Calculated properties

DFT (r2SCAN) run on LaNiP in P63/mmc, Se substituting for P, 1 in 12 finished: electronic density of states near the Fermi level (within about 0.4 eV) = 0.526 states/eV per atom
optB88-vdW run on Ca2HfZrSb4 (calcium hafnium zirconium antimonide) in P2/m, Bi-for-Sb substitution (next to 3 Ca, 1 Hf and 2 Zr), 1 in every 16 substituted finished: electronic density of states near the Fermi level (within about 0.4 eV) = 0.258 states/eV per atom
TM run on Au-Sn compound AuSn2 in C2/c, Al-for-Sn substitution, 1 in every 16 substituted finished: electronic density of states near the Fermi level (within about 0.4 eV) = 0.436 states/eV per atom
hybrid DFT (HSE06) run on Nb2Mn3Al in P63/mmc, Ta substituting for Nb, 1 in 12 (remark: doubtful: the cell isn't fully relaxed) finished: electronic density of states near the Fermi level (within about 0.4 eV) = 0.573 states/eV per atom, spin polarisation in the vicinity of the Fermi level = 9.01 %, net spin magnetisation per cell = 51.59 μ_B, maximum atom-resolved spin moment = 3.928 μ_B
DFT-PBEsol run on Mg-Y-Ag compound Mg6YAg4 in P-6m2, neutral Mg vacancy (13-fold site), cell size N_atoms = 33 finished: electronic density of states near the Fermi level (within about 0.4 eV) = 0.443 states/eV per atom
r²SCAN+SOC run on Hf5Co2Pt in Fmmm finished: electronic density of states near the Fermi level (within about 0.4 eV) = 0.965 states/eV per atom
DFT (r2SCAN) run on Nb-Ru-Rh-Al compound Nb4RuRhAl6 in P-3m1 (remark: doubtful: the average over energy may be far from the value at the Fermi level itself, and can even change the other way) finished: electronic density of states near the Fermi level (within about 0.4 eV) = 0.581 states/eV per atom
optB88-vdW run on TiMoReS6 (titanium molybdenum rhenium sulfide), neutral S vacancy (next to 2 Mo and 1 Ti) in a sheet, cell size N_atoms = 27 finished: electronic density of states near the Fermi level (within about 0.4 eV) = 0.250 states/eV per atom
hybrid DFT (HSE06) run on Sc3IrO (scandium iridium oxide) in Cmcm, neutral Sc vacancy (15-fold site), cell size N_atoms = 30 finished: electronic density of states near the Fermi level (within about 0.4 eV) = 0.475 states/eV per atom
hybrid DFT (HSE06) run on Ba2HfTaO6 (barium hafnium tantalum oxide) in Fm-3m (remark: doubtful) finished: electronic density of states near the Fermi level (within about 0.4 eV) = 0.165 states/eV per atom
DFT-PBEsol run on BaNi2Sn2O7 (barium nickel tin oxide) in I4/mmm, neutral O vacancy (6-fold site), cell size N_atoms = 24 (remark: not the ground state) finished: electronic density of states near the Fermi level (within about 0.4 eV) = 0.182 states/eV per atom, spin polarisation in the vicinity of the Fermi level = -19.56 %, net spin magnetisation per cell = 7.696 μ_B, maximum atom-resolved spin moment = 1.527 μ_B
DFT (r2SCAN) run on SrMoF6 (strontium molybdenum fluoride) in R-3, Sb-for-Mo substitution, 1 in every 4 substituted (remark: doubtful: the cells may differ in a second way, such as a distortion that only some of them made, so their differences needn't come from the stated change) finished: electronic density of states near the Fermi level (within about 0.4 eV) = 0.206 states/eV per atom
hybrid DFT (HSE06) run on PtPd3Cu3 in R-3, neutral Pd vacancy, 28-atom cell finished: electronic density of states near the Fermi level (within about 0.4 eV) = 0.529 states/eV per atom
DFT (r2SCAN) run on ScHf3N4 (scandium hafnium nitride) in Pm-3m, neutral N vacancy (next to 4 Hf and 2 Sc), cell size N_atoms = 32 finished: electronic density of states near the Fermi level (within about 0.4 eV) = 0.301 states/eV per atom
DFT (r2SCAN) run on Ba2Pt3CuGe4 (barium platinum copper germanide) in P-4m2, neutral Cu on the Pt site (4-fold site), cell size N_atoms = 30 finished: electronic density of states near the Fermi level (within about 0.4 eV) = 0.479 states/eV per atom
DFT (r2SCAN) run on Hf-Zr-Zn compound HfZr2Zn3 in P4/mmm, neutral Zr on the Hf site, cell size N_atoms = 24 finished: electronic density of states near the Fermi level (within about 0.4 eV) = 0.413 states/eV per atom
HSE12s run on Ti-Ag-Al compound Ti2AgAl3 in P3m1, neutral Al on the Ag site, cell size N_atoms = 24 finished: electronic density of states near the Fermi level (within about 0.4 eV) = 0.473 states/eV per atom
DFT-PBEsol run on TiTa3 in P4/mmm, neutral Ti vacancy, 32-atom cell finished: electronic density of states near the Fermi level (within about 0.4 eV) = 1.329 states/eV per atom
hybrid DFT (HSE06) run on Zr2PdPtIn4 in P4/mmm finished: electronic density of states near the Fermi level (within about 0.4 eV) = 0.354 states/eV per atom
DFT-PBEsol run on SnGe5 (tin germanide) in P21/m, Ga-for-Sn substitution, 1 in every 8 substituted finished: electronic density of states near the Fermi level (within about 0.4 eV) = 0.115 states/eV per atom
SOGGA run on SrAuSbSe3 in P21/m finished: electronic density of states near the Fermi level (within about 0.4 eV) = 0.105 states/eV per atom
r²SCAN+rVV10 run on RbMnVBr6 (rubidium manganese vanadium bromide) in P312, neutral vanadium interstitial, cell size N_atoms = 27 finished: electronic density of states near the Fermi level (within about 0.4 eV) = 0.405 states/eV per atom, spin polarisation in the vicinity of the Fermi level = 100 %, net spin magnetisation per cell = 26 μ_B, maximum atom-resolved spin moment = 4.582 μ_B
hybrid DFT (HSE06) run on YMnSi in Pnma finished: electronic density of states near the Fermi level (within about 0.4 eV) = 0.508 states/eV per atom, maximum atom-resolved spin moment = 4.133 μ_B
DFT (LDA) run on Rb2NbVO2I8 in P-1 finished: electronic density of states near the Fermi level (within about 0.4 eV) = 0.346 states/eV per atom, spin polarisation in the vicinity of the Fermi level = 29.01 %, maximum atom-resolved spin moment = 0.688 μ_B
r²SCAN+SOC run on Zr5TiN6 in C2/m, neutral Zr vacancy (site 3 of 3), 36-atom cell finished: electronic density of states near the Fermi level (within about 0.4 eV) = 0.310 states/eV per atom
optB88-vdW run on Sc3SbSe2 in C2/c, S-for-Se substitution (site 1 of 2), 1 in every 12 substituted finished: electronic density of states near the Fermi level (within about 0.4 eV) = 0.545 states/eV per atom
hybrid DFT (HSE06) run on La2BiO2 (lanthanum bismuth oxide) in I4/mmm, Sn-for-Bi substitution, 1 in every 5 substituted finished: electronic density of states near the Fermi level (within about 0.4 eV) = 0.164 states/eV per atom
vdW-DF-cx run on SnGe3Si in Cm, neutral Ge vacancy (next to 3 Si and 1 Sn), 30-atom cell finished: electronic density of states near the Fermi level (within about 0.4 eV) = 0.225 states/eV per atom
DFT (r2SCAN) run on NaTmS2 in R-3m, Zr substituting for Tm, 25% Zr finished: electronic density of states near the Fermi level (within about 0.4 eV) = 0.340 states/eV per atom, spin polarisation in the vicinity of the Fermi level = -93.86 %, net spin magnetisation per cell = 5 μ_B, maximum atom-resolved spin moment = 1.609 μ_B
r²SCAN+rVV10 run on PtNi2B (platinum nickel boride) in Cmcm, neutral Pt on the B site, cell size N_atoms = 24 finished: electronic density of states near the Fermi level (within about 0.4 eV) = 0.847 states/eV per atom
AM05 run on Zr2B in R-3m, S substituting for B, 1 in 8 finished: electronic density of states near the Fermi level (within about 0.4 eV) = 0.747 states/eV per atom
hybrid DFT (HSE06) run on pyrochlore Y2V2O7, Ge-for-vanadium substitution, 1 in every 8 substituted finished: electronic density of states near the Fermi level (within about 0.4 eV) = 0.000 states/eV per atom, net spin magnetisation per cell = 7 μ_B, maximum atom-resolved spin moment = 0.887 μ_B